Computed values

hydroxylated monoclinic HfO$_2$ (-111) facet with 2.3 terminal OH and 2.3 μ-OH groups per nm², surface Hf atom (bonded to 6 O, and to Co of the adsorbate; 1.6 Å below the adsorbate-free surface's top heavy atom) beside intact adsorbed CoCp(CO)2, surface coverage 0.76 nm⁻²
functional: r²SCAN ΔSCF on r²SCAN+rVV10 geometries
remark: its lab check passed, but had no case like this; its calibration, in a metal, may not carry over; a bond of the surface opens; less sure, as electrons probably drifted into a level that the hole pulls down; less sure for a transition metal in a compound
Hf 4f7/2 BE (vs. E$_{vac}$ of the adsorbate-free surface, one-point calibration to experiment): 21.36 eV